First-principles data

| Formula | System | Method | Remark | Result |
|---|---|---|---|---|
| O vacancy with added H and NH2 near the interface of SiO2 on Si(001) (model 2) | at a depth of 0.8 Å in the Si from interface 1 | HSE06 | one site in one model; a lower structure may be missing; this method missed its lab check | E$_{t}$ − E$_{v}$ (+2/0), Si 0.23 eV |
| an O vacancy with added F near the interface of HfO2 on Si(001) | 1.1 Å into the amorphous HfO2 from interface 1, the upper (001) face of Si against HfO2 | TASK | one site in one model; one charge is only metastable; includes a wider rearrangement of the stack; the same calculation in HSE06 missed its lab check | E$_{t}$ − E$_{v}$ (+1/0), Si 1.69 eV |
| N vacancy with added O near the Si$_{3}$N$_{4}$/Si(001) interface | 0.3 Å deep in a-Si$_{3}$N$_{4}$, measured from interface 1 | TASK | one site in one model; one charge is only metastable; the defect moves or rebonds away from this site; includes a wider rearrangement of the stack; the same calculation in HSE06 missed its lab check | E$_{t}$ − E$_{v}$ (0/-1), Si 2.09 eV |
| an O vacancy with added F near the interface of Al-doped HfO2/SiO2 on Si(001) | 0.5 Å into the amorphous SiO2 from interface 2, the first interface of SiO2 with HfO2 | TASK | one site in one model; the passivant doesn't stay bonded at the defect; includes a wider rearrangement of the stack; the same calculation in HSE06 missed its lab check | E$_{t}$ − E$_{v}$ (+1/-1), Si 0.13 eV |